crystal	space group	theory	nearest neighbours (Cu–O) [Å]	nearest neighbours (Ba–O) [Å]
barium cuprate (BaCuO2)	P6_3/mmc, no. 194	r2SCAN+U	1.73	2.69